Computed values

TaRuCu3Pt (R3m) / HSE03 (remark: doubtful: it includes the strain energy of another functional's geometry) / ΔE_mix vs. F-43m TaRuCu₄ and F-43m TaRuPt₄: -36.52 meV/atom
ZnSnPSb (Cc), (010) surface, 8.4 Å thick film / HSE06 / IP: 5.24 eV
Au₂Sb (P6₃/mmc), (0001) surface, 8.6 Å thick film / TM / workfunction: 4.71 eV
Mg3Y3Pd2Au, (10-10) film, about 13 Å thick (on the ordered crystal's own axes), with Sc for the outermost Y / r2SCAN / DOS within ~0.2 eV of EF: 0.853 states/eV per atom
SiAsS, two-dimensional structure / SG4 / IP: 5.58 eV
Y5Ge6 (Cmmm), Sb substituting for Ge (9-fold site), 1 in 18 / TM / DOS within ~0.4 eV of EF: 0.441 states/eV per atom
L12 Ni3Fe (Pm-3m), (311) surface, 4.2 Å film / PBEsol+SOC / DOS within ~0.2 eV of EF: 1.079 states/eV per atom / largest single-site spin moment (m_max): 2.990 μB / magnitude of the largest atomic orbital magnetic moment: 0.083 μB
V₃Fe (Pm-3n), Mn_{Fe} center, on 1 of 8 sublattice sites / HSE12s / DOS within ~0.4 eV of EF: 0.596 states/eV per atom